(010)-oriented monoclinic Zr2PtGe surface (P21/m), 7.8 Å thick film
functional: MS0
work function: 3.80 eV